First-principles data

RPBE at r²SCAN's lattice gives N on O's site in alpha-quartz SiO2 (P3221) (charge +1, C1 symmetry) an average N–Si bond length over 2 bonds to the defect N of 1.775 Å.